Within GGA-PBEsol, tetragonal LiLa2AuO2Se2 (space group P-4m2, No. 115) (+1.6% biaxial strain in the (001) plane) is found to have a cell volume per atom of 18.9 A^3/atom.

Within TM, orthorhombic Zr2VB4 (space group Immm, No. 71) is found to have a cell volume per atom of 10.9 A^3/atom.

Within r2SCAN meta-GGA, rhombohedral Rb4HgP2 (space group R-3m, No. 166) is found to have a cell volume per atom of 40.2 A^3/atom.

Within DFT-LDA, RhTeS2 (space group C2/m) (+2.4% biaxial strain in the (001) plane) is found to have a cell volume per atom of 21.0 A^3/atom.

orthorhombic Y2RhAuAl4 (space group Amm2, No. 38) was studied in PET-OMAD-S (machine-learned potential), where its cell volume per atom equals 18.6 A^3/atom.

orthorhombic In2Al2NP3 (space group Amm2, No. 38) was studied in PET-OMAD-S (machine-learned potential), where its cell volume per atom equals 19.9 A^3/atom.

hexagonal ZrAg3 (space group P63/mmc, No. 194) was studied in EAM (force field), where its cell volume per atom equals 18.4 A^3/atom.

Within SCAN+rVV10, Mg3Zn2O5 (space group Immm) is found to have a cell volume per atom of 9.3 A^3/atom.